Calculated properties

[r2SCAN+rVV10] amorphous-phase CaMgSi2O6, one H2O molecule, at rest in the lowest-energy site of one cell, centered 1.84 Å from the nearest atom of the pristine glass, shortest contact H–O 1.55 Å (remark: a learned potential made the glass; bonds of the glass change; for the intact gas, which may also react with the glass): net Bader charge on the molecule = -0.07 e, greatest distance between bonded atoms of the molecule = 1.027 angstrom, maximum host-atom displacement = 0.84 angstrom, host strain energy = 0.94 eV
[r2SCAN+rVV10] a-SiOₓ (x = 1.5, Si44O66 model), one triplet O2 molecule, at one cell's bottleneck, in a ring of 6 Si and 6 O atoms, centred 1.99 Å from the nearest atom of the undisturbed glass, closest contact O to O 2.37 Å, at the transition state (remark: the glass is a bond-switching model; the search can miss sites where the gas takes an electron or reacts): net Bader charge on the molecule = -0.09 e, proportion of the isolated molecule's spin that remains localised on it = 0.95, intramolecular bond distance = 1.232 angstrom, maximum host-atom displacement = 0.42 angstrom, host strain energy = 0.40 eV
[r2SCAN+rVV10] amorphous-phase GeSe, one N2 molecule, at one cell's bottleneck, in a ring of 8 Ge and 5 Se atoms, centred 2.01 Å from the nearest atom of the undisturbed glass, closest contact N to Se 2.78 Å, at the transition state (remark: a learned potential made the glass; the barrier is only a lower bound for its path; a lower path may be missing; the top is approximate, as no saddle converged): net Bader charge on the molecule = -0.15 e, intramolecular bond distance = 1.119 angstrom, maximum host-atom displacement = 0.99 angstrom, host strain energy = 0.85 eV
[r2SCAN+rVV10] amorphous-phase Na2Si2O5, one H2O molecule, at rest in the lowest-energy site of one cell, centered 2.34 Å from the nearest atom of the pristine glass, shortest contact H–O 1.58 Å (remark: a learned potential made the glass; for the intact gas, which may also react with the glass): net Bader charge on the molecule = -0.09 e, greatest distance between bonded atoms of the molecule = 1.008 angstrom, maximum host-atom displacement = 0.23 angstrom, host strain energy = 0.19 eV
[r2SCAN+rVV10] regular-density glassy SiO2 (structure created by bond switching), one HF molecule, at one cell's bottleneck, in a ring of 8 Si and 8 O atoms, centred 2.02 Å from the nearest atom of the undisturbed glass, closest contact H to O 1.50 Å, at the transition state (remark: the glass is a bond-switching model): net Bader charge on the molecule = -0.05 e, intramolecular bond distance = 0.955 angstrom, maximum host-atom displacement = 0.48 angstrom, host strain energy = 0.39 eV
[r2SCAN+rVV10] amorphous La2Si2O7, one N2 molecule, at one cell's lowest site, centred 2.37 Å from the nearest atom of the undisturbed glass, closest contact N to O 2.40 Å, at rest (remark: a learned potential made the glass): net Bader charge on the molecule = -0.07 e, intramolecular bond distance = 1.110 angstrom, maximum host-atom displacement = 0.34 angstrom, host strain energy = 0.27 eV
[r2SCAN+rVV10] amorphous-phase GeO2, one NH3 molecule, at rest in the lowest-energy site of one cell, centered 2.58 Å from the nearest atom of the pristine glass, shortest contact N–Ge 2.02 Å (remark: a learned potential made the glass): net Bader charge on the molecule = 0.20 e, greatest distance between bonded atoms of the molecule = 1.033 angstrom, maximum host-atom displacement = 0.52 angstrom, host strain energy = 0.93 eV
[r2SCAN+rVV10] amorphous-phase GeSe2, one N2 molecule, transition-state structure in one cell's limiting constriction, whose centre lies 2.51 Å from the nearest atom of the undistorted network, shortest contact 3.03 Å from guest N to host Se (remark: a learned potential made the glass; the top is approximate, as no saddle converged): net Bader charge on the molecule = -0.07 e, intramolecular bond distance = 1.113 angstrom, maximum host-atom displacement = 0.78 angstrom, host strain energy = 0.38 eV
[r2SCAN+rVV10] amorphous SiOₓ with x = 1.75 (modelled as Si40O70), one H2O molecule, at one cell's bottleneck, in a ring of 10 Si and 9 O atoms, centred 2.03 Å from the nearest atom of the undisturbed glass, closest contact H to O 1.68 Å, at the transition state (remark: the glass is a bond-switching model): net Bader charge on the molecule = -0.02 e, greatest distance between bonded atoms of the molecule = 0.967 angstrom, maximum host-atom displacement = 0.61 angstrom, host strain energy = 0.54 eV
[r2SCAN+rVV10] amorphous MgSiO3, one triplet O2 molecule, at one cell's bottleneck, in a ring of 1 Mg, 4 Si and 5 O atoms, centred 1.8 Å from the nearest atom of the undisturbed glass, closest contact O to Mg 2.14 Å, at the transition state (remark: a learned potential made the glass; the search can miss sites where the gas takes an electron or reacts; a lower path may be missing): net Bader charge on the molecule = -0.22 e, proportion of the isolated molecule's spin that remains localised on it = 0.90, intramolecular bond distance = 1.247 angstrom, maximum host-atom displacement = 0.66 angstrom, host strain energy = 1.12 eV